| Crystal | Symmetry | Case | Theory | Remark | Result |
|---|---|---|---|---|---|
| Ge3Si3N8 | Imm2 | B substituting for Si (6-fold site), 1 in 6 | DFT (LDA) | - | net spin moment of the cell 0.992 μB; largest spin moment on one atom 0.441 μB |
| (0001)-oriented ilmenite-type SnZnO3 surface | R-3 | 19.1 Å film | DFT-PBE | - | ionization energy 6.86 eV |
| CaCuP | P63/mmc | (11-20) surface, 6.1 Å film | DFT-PBE | - | ionization energy 4.14 eV |
| C11b WSi2 | - | - | DFT-PBE | - | density of states within about 0.4 eV of the Fermi level 0.141 states/eV per atom |
| orthorhombic Ni3CoSi8 | Pmmm | neutral native nickel interstitial, 24-atom cell, from the pure elements | DFT (LDA) | doubtful: it includes the strain energy of another functional's geometry | formation energy 0.59 eV |
| monoclinic Si4CGe3 | Pm | neutral vacancy on the silicon sublattice (site 1 of 8), 32-atom cell, from the pure elements | PET-OMat-S (machine-learned potential) | - | formation energy 1.72 eV |
| (100)-oriented monoclinic NbAs2 surface | C2/m | 12.2 Å film | DFT-PBEsol | - | surface energy 1.65 J/m2 |
| NbTa2N3 | - | (10-10) thin film, about 9 Å thick (on the ordered crystal's own axes), with C for the outermost N | DFT (LDA) | - | density of states within about 0.2 eV of the Fermi level 0.424 states/eV per atom |
| (010)-oriented orthorhombic ordered Hf0.5Ti0.5Ge surface | Amm2 | 5.7 Å film | MS2 | - | density of states within about 0.2 eV of the Fermi level 0.803 states/eV per atom |
| SnGe3Si8 | P1 | neutral O interstitial, 24-atom cell, from the pure elements | DFT (LDA) | doubtful: it includes the strain energy of another functional's geometry | formation energy -3.15 eV |
| SnWS2TeSe | P3m1 | neutral Se vacancy, 24-atom cell | vdW-DF-cx | - | density of states within about 0.4 eV of the Fermi level 0.286 states/eV per atom |
| Ga5AlN6 | P31m | (10-10) surface, 4.8 Å film | DFT-r2SCAN | doubtful: it includes the strain energy of another functional's geometry | surface energy 2.13 J/m2 |